Hf3Ti2Se9Te [P3m1], neutral H interstitial, 45 atoms/cell / HSE06+D3(BJ) / density of states N(E) averaged over approximately EF ± 0.4 eV 0.192 states/eV per atom
Sr7Au3 [P63mc], Ba on the Sr site (site 1 of 3), with 3.57% barium / HSE06 hybrid DFT / density of states N(E) averaged over approximately EF ± 0.4 eV 0.661 states/eV per atom
Pd7CuAs2 [I4/mmm], Si substituting for As, 1 in 6 / r2SCAN meta-GGA / density of states N(E) averaged over approximately EF ± 0.4 eV 0.442 states/eV per atom
Ag5Al [P4/mmm], neutral Ag vacancy (site 3 of 3), 24-atom cell / AM05 / density of states N(E) averaged over approximately EF ± 0.4 eV 0.297 states/eV per atom
La3Pt4Zn4 [C2/m], Ni substituting for Zn, 1 in 12 / HSE06 hybrid DFT / density of states N(E) averaged over approximately EF ± 0.4 eV 0.424 states/eV per atom
Hf5Sb3 [Fmmm] / rev-vdW-DF2 / density of states N(E) averaged over approximately EF ± 0.4 eV 0.487 states/eV per atom
MgRu6As4 [P-6m2], neutral Ru vacancy (11-fold site), 33-atom cell / r2SCAN meta-GGA / density of states N(E) averaged over approximately EF ± 0.4 eV 0.641 states/eV per atom
Mg6LaCu2 [P4/mmm] / DFT-LDA / density of states N(E) averaged over approximately EF ± 0.4 eV 0.549 states/eV per atom
Ni5AgIn9 [P31m] / SCAN+rVV10 / density of states N(E) averaged over approximately EF ± 0.4 eV 0.289 states/eV per atom
La5Zn3 [P4/mmm] / HSEsol / density of states N(E) averaged over approximately EF ± 0.4 eV 0.847 states/eV per atom
VCr4Al [F-43m], Mn on the Cr site, 1/16 substitution / vdW-DF-cx / density of states N(E) averaged over approximately EF ± 0.4 eV 0.641 states/eV per atom
Cr2FeAl [F-43m] / v2-sregTM (remark: doubtful) / density of states N(E) averaged over approximately EF ± 0.4 eV 0.781 states/eV per atom / spin polarisation in the vicinity of the Fermi level -87.29 % / maximum site-projected spin moment 1.644 μ_B